Computed values

CdZn2O3 in Cc by HSE06 (remark: or more) → minimum same-k energy spacing from the lowest conduction band to the next near the conduction band minimum in HSE06 3 eV
Ga2GeTe in I-42d, carriers: electrons by HSE06 → minimum same-k energy spacing from the lowest conduction band to the next near the conduction band minimum in HSE06 0.48 eV, minimum vertical separation between the two lowest conduction bands near the CBM (HSE06, up to 5 eV) 0.48 eV
Ag2MgSiO4 in I-4 by HSE06 (remark: or more) → minimum same-k energy spacing from the lowest conduction band to the next near the conduction band minimum in HSE06 3 eV
weberite Sr2Sb2O7 by HSE06 (remark: or more) → minimum same-k energy spacing from the lowest conduction band to the next near the conduction band minimum in HSE06 3 eV
wurtzite ZnO in P6_3mc by HSE06 (remark: or more) → minimum same-k energy spacing from the lowest conduction band to the next near the conduction band minimum in HSE06 3 eV
ordered Mg0.25Zn0.75O in Pmn2_1 by HSE06 (remark: or more) → minimum same-k energy spacing from the lowest conduction band to the next near the conduction band minimum in HSE06 3 eV
Cd2ZnO3 in Cmc21, carriers: electrons by HSE06 (remark: or more) → minimum same-k energy spacing from the lowest conduction band to the next near the conduction band minimum in HSE06 3 eV
ordered Ba0.5Sr0.5O in R-3m by HSE06 (remark: or more) → minimum same-k energy spacing from the lowest conduction band to the next near the conduction band minimum in HSE06 3 eV
LiNbO3-type ZnSnO3 in R3c by HSE06 (remark: or more) → minimum same-k energy spacing from the lowest conduction band to the next near the conduction band minimum in HSE06 3 eV
In2Si2O7 in C2/m by HSE06 (remark: or more) → minimum same-k energy spacing from the lowest conduction band to the next near the conduction band minimum in HSE06 3 eV
thortveitite-type Mg2As2O7 in C2/m by HSE06 (remark: or more) → minimum same-k energy spacing from the lowest conduction band to the next near the conduction band minimum in HSE06 3 eV